Calculations on LiRuCd₂ in Fm3̄m, #225 with PBEsol (remark: doubtful) yield a D(E) averaged from about 0.2 eV below to about 0.2 eV above EF of 0.584 states/eV per atom.
Calculations on Co2Si in P63/mmc with LDA yield a D(E) averaged from about 0.2 eV below to about 0.2 eV above EF of 0.916 states/eV per atom.
With rSCAN, we obtain for Ag₃In in P3̄m1, #164 a D(E) averaged from about 0.2 eV below to about 0.2 eV above EF of 0.276 states/eV per atom and an average vF of 11.34 10⁵ m/s.
With LDA, we obtain for a free-standing 2D crystal of niobium diselenide (NbSe₂) a D(E) averaged from about 0.2 eV below to about 0.2 eV above EF of 0.683 states/eV per atom.
Calculations on hcp Ag in P63/mmc (+1.5% biaxial strain in the (0001) plane, other dimensions held) with PBE yield a D(E) averaged from about 0.2 eV below to about 0.2 eV above EF of 0.296 states/eV per atom, an average vF of 13.16 10⁵ m/s, an elastic strain energy of 4.892 meV atom⁻¹ and a mean in-plane normal stress in the tension-positive convention of 2.858 GPa.
Calculations on LaPt₂GeSi in Pmm2, #25 (ε_biax = +4.5% in the (100) plane, all other strains zero) with PBEsol yield a D(E) averaged from about 0.2 eV below to about 0.2 eV above EF of 0.566 states/eV per atom, an elastic strain energy of 69.06 meV atom⁻¹ and a mean in-plane normal stress in the tension-positive convention of 11.89 GPa.
As measured, Ni (fcc, Fm-3m) has an ordered moment of 0.6 μB (for Ni, 0 K, neutron diffraction). Calculations on hcp nickel in P6₃/mmc, #194 with revPBE yield a D(E) averaged from about 0.2 eV below to about 0.2 eV above EF of 2.117 states/eV per atom, an average vF of 2.022 10⁵ m/s, a DOS spin polarization near EF of -83.94 % and a largest local magnetic moment (spin contribution) of 0.627 μ_B.
Calculations on TiCu in P6̄m2, #187 (at 5 gigapascals) with PBEsol yield a D(E) averaged from about 0.2 eV below to about 0.2 eV above EF of 1.001 states/eV per atom and an average vF of 3.080 10⁵ m/s.
With PBEsol, we obtain for MnFePd₃Ni₃ in Pmmm, #47 (at 1.5 gigapascals) a D(E) averaged from about 0.2 eV below to about 0.2 eV above EF of 0.677 states/eV per atom, a DOS spin polarization near EF of -37.27 % and a largest local magnetic moment (spin contribution) of 3.615 μ_B.
Calculations on Hg5Sn in R32 (+3% uniaxial strain along [0001]) with PBE yield a D(E) averaged from about 0.2 eV below to about 0.2 eV above EF of 0.349 states/eV per atom.
With r2SCAN, we obtain for a sheet of TaTe2 (remark: doubtful) a D(E) averaged from about 0.2 eV below to about 0.2 eV above EF of 0.619 states/eV per atom.
Calculations on Ni₃Ag₃Sn₂ in Pmm2, #25 with LDA yield a D(E) averaged from about 0.2 eV below to about 0.2 eV above EF of 0.614 states/eV per atom.